DFT results

compound & functional & remark & migration barrier of the interstitial B [eV] \\
\hline
bulk diffusion of boron in bcc tungsten & RPBE & the same calculation in r2SCAN missed its lab check & 1.57 \\